r²SCAN on HSE06 geometries gives a hafnium atom occupying an aluminum lattice site neighboring a vacant aluminum site (Hf_Al–Va_Al) in corundum (aluminum oxide) (charge +1, spin 3/2, about C1 symmetry, nucleus: O with 3 Al at 1.84 to 2.00 Å, 3.06 Å from the atom with the most spin) (remark: the ground state is unsure; in a test radical the isotropic part was over 25% off the all-electron value) a ¹⁷O hyperfine coupling (Axx + Ayy + Azz)/3 of -28.7 MHz and an anisotropic ¹⁷O hyperfine coupling constant b (A∥ = a + 2b) of -35.1 MHz.
r²SCAN on HSE06 geometries predicts that an yttrium atom occupying a hafnium lattice site neighboring a vacant oxygen site (Y_Hf–Va_O) in polar orthorhombic hafnia [Pca2_1] (charge 0, spin 1/2, on the O site with 3 Hf at a mean 2.10 Å, about C1 symmetry, nucleus: O with 4 Hf at 2.04 to 2.25 Å, 5.46 Å from the atom with the most spin) (remark: the electron may be partly the host's own; in a test radical the isotropic part was over 25% off the all-electron value) has a ¹⁷O hyperfine coupling (Axx + Ayy + Azz)/3 of -10.1 MHz and an anisotropic ¹⁷O hyperfine coupling constant b (A∥ = a + 2b) of -1.69 MHz.
DFT-HSE06 gives Ga on Zr's site next to La on Zr's site in monoclinic ZrO2 [P21/c] (charge -1, spin 1/2, about C1 symmetry, nucleus: O with 3 Zr at 2.06 to 2.14 Å, 2.71 Å from the atom with the most spin) (remark: this charge is never the stable one) a ¹⁷O hyperfine coupling (Axx + Ayy + Azz)/3 of -4.74 MHz, an anisotropic ¹⁷O hyperfine coupling constant b (A∥ = a + 2b) of -3.35 MHz, an electric quadrupole interaction constant eQV_zz/h of O-17 of -0.58 MHz, an asymmetry parameter η of 0.54, a spin density integrated over the atom's Voronoi cell of 0.018 electrons and a site-projected net spin of s character (PAW sphere) of 0.001 electrons.